DFT results

With hybrid DFT (HSE06), we obtain for HfNiO₃ [R3c, rhombohedral] a calculated band gap of 5.20 eV. Calculations on Pd₂RuMn [Pmmm, orthorhombic] with DFT-PBE (remark: not the ground state) yield a magnetic moment of 0.90 μB per atom.